Calculated properties

| crystal | symmetry | functional | average volume per atom [Å^3/atom] |
|---|---|---|---|
| ZrNiGeSi | Pmn21 | WC | 14.9 |
| HgBiSb | #156 | r²SCAN | 31.8 |